First-principles data

Within optB88-vdW, the (010) face of SrCa₃O₄ [C2/m] (8.6 Å film) (remark: doubtful) is found to have a theoretical smallest direct gap of 1.670 eV.
Neutral interstitial phosphorus (Pᵢ) in NbPS [Immm] (30-atom cell, from the pure elements) was studied in r2SCAN meta-GGA, where its defect formation energy equals 3.78 eV.